crystal	space group	case	theory	result
AgCu3	P4/nmm	-	DFT-PBEsol	reflectance at 589 nm 70.87 %; refractive index at 589 nm 1.175; extinction coefficient at 589 nm 3.377; extinction coefficient at 193 nm 1.562
intermetallic CrMoIr2	P2/m	on the lattice of CrFeIr2	DFT-PBEsol	reflectance at 589 nm 61.44 %; refractive index at 589 nm 5.182; extinction coefficient at 589 nm 3.942; refractive index at 193 nm 1.304; extinction coefficient at 193 nm 3.062
intermetallic NbCo2Ag	Fm-3m	-	DFT-r2SCAN	reflectance at 589 nm 56.12 %; refractive index at 589 nm 3.599; refractive index at 193 nm 1.044
cobalt sulfide (CoS)	P63/mmc	-	DFT-PBEsol	reflectance at 589 nm 56.85 %; refractive index at 589 nm 2.927; extinction coefficient at 589 nm 3.423; refractive index at 193 nm 1.772; extinction coefficient at 193 nm 1.258
intermetallic YFeGa	P4/nmm	-	DFT-PBEsol	reflectance at 589 nm 49.42 %; refractive index at 589 nm 2.590; refractive index at 193 nm 1.573; extinction coefficient at 193 nm 1.797
palladium tantalum oxide (PdTa2O6)	P-421m	-	DFT-PBEsol	reflectance at 589 nm 25.55 %; refractive index at 589 nm 2.804; extinction coefficient at 589 nm 0.772; refractive index at 193 nm 1.652; extinction coefficient at 193 nm 1.285
In4NP3	Pmm2	-	DFT-PBEsol	reflectance at 589 nm 33.84 %; refractive index at 589 nm 3.541; extinction coefficient at 589 nm 0.888; refractive index at 193 nm 1.425; extinction coefficient at 193 nm 2.456
Hf2RhAu3	P4mm	-	DFT (LDA)	reflectance at 589 nm 45.24 %; refractive index at 589 nm 4.114; extinction coefficient at 589 nm 1.974; refractive index at 193 nm 1.490; extinction coefficient at 193 nm 2.432